r2SCAN+rVV10 run on C16H14BrNO2S2 in P-1 finished: me* at 9° from a = 2.9 m₀, electron effective mass at 11° from the normal to the ac plane = 25 m₀
r2SCAN+rVV10 run on Sm2NBr2Cl in C2/m finished: heat of formation = -2.25 eV atom⁻¹
DFT (r2SCAN) run on GaPdNi2 in P4/mmm finished: net magnetic moment μ = 0.23 μB/atom
r2SCAN+rVV10 run on TlNaCsAs in Imm2 finished: effective mass of electrons along the crystallographic a axis = 0.40 m₀, electron effective mass along b = 0.76 m₀
DFT (r2SCAN) run on AgAs3S5 in C2/m finished: heat of formation = -0.09 eV atom⁻¹
r2SCAN+rVV10 run on monoclinic TaS3 in P21/m (remark: metallic, and in good metals electrons carry most of the heat) finished: ratio of bulk to shear moduli (K/G) = 1.48, speed of longitudinal sound waves = 3.84 km s⁻¹, speed of sound (transverse waves) = 2.29 km s⁻¹, Debye-averaged speed of sound = 2.54 km s⁻¹, Debye temperature (ΘD) = 285 K, κL,min = 0.66 W/m·K
DFT (r2SCAN) run on Bi3Ti2Sb in Fmm2 finished: net magnetic moment μ = 0.00 μB/atom
DFT (r2SCAN) run on Al4GaPd3Sr2 in P-4m2 finished: Drude plasma energy ħΩ_p = 4.65 eV, √⟨v_F²⟩ = 5.43 ×10⁵ m/s, ρλ = 13.4 ×10⁻¹⁶ Ω m², plasma frequency along the direction where it is lowest = 3.23 eV, maximum plasma frequency = 5.22 eV, product of resistivity and electron mean free path along the most favourable axis = 10.6 ×10⁻¹⁶ Ω m²
DFT (r2SCAN) run on Rh2Zn3Sn2 in P63/mmc finished: shear modulus μ = 40.6 GPa, Young modulus = 110 GPa, Poisson's ratio (μ) = 0.35, ρ = 8.71 g cm⁻³, bulk modulus = 125 GPa, elastic anisotropy (universal index) = 0.09
DFT (r2SCAN) run on YAu2Sb in R3m finished: average QTAIM atomic volume of Y = 15.8 Å³, average QTAIM atomic volume of Au = 27.1 Å³, average QTAIM atomic volume of Sb = 26.8 Å³
r2SCAN shifted to the HSE06 gap run on Na2CuAuF8 in P-1 finished: photon energy hν at the 1 per micron onset of direct absorption = 3.58 eV, calculated blueshift of the absorption onset from the bandgap = 0.19 eV, photon energy hν at the 10 per micron onset of direct absorption = 4.97 eV, α_dir(589 nm) = 0.00 per μm, ideal solar cell efficiency for a 0.5 μm thick absorber with direct absorption only = 1.0 %
r2SCAN+rVV10 run on C11H16N4O5 in P21 finished: electron DOS mass mde = 8.9 m₀, Nc at 300 K = 6.7e+20 cm⁻³, energy of the next conduction band above the lowest one = 0.00 eV, hole effective mass = 4.1 m₀, hole density-of-states effective mass = 8.6 m₀, effective density of states in the valence band at 300 K = 6.3e+20 cm⁻³
DFT (r2SCAN) run on Al3AuMg3Si2 in P-62m finished: Al–Si nearest-neighbor distance = 2.54 Å, Au–Al nearest-neighbor distance = 2.64 Å, Mg–Au nearest-neighbor distance = 2.74 Å
DFT (r2SCAN) run on BiGa2Sr5 in I4/mcm finished: electronic DOS at the Fermi energy = 0.37 per eV per atom
DFT (r2SCAN) run on Cu5RuY6 in Cmmm finished: width of the photon-energy range with hyperbolic dispersion = 0.00 eV, average interband contribution to Im(ε) in the 800–2500 nm range = 25
DFT (r2SCAN) run on GaIn4IrLa in P4/mmm finished: elastic constant C11 = 149 GPa, elastic constant C12 = 35.2 GPa, elastic constant C13 = 49.9 GPa, elastic constant C33 = 128 GPa, elastic constant C44 = 44.7 GPa, elastic constant C66 = 37.0 GPa